Calculated properties

## LiMgO2Rb (C2/m)
vdW-DF-cx results
effective mass of electrons: 0.39 m₀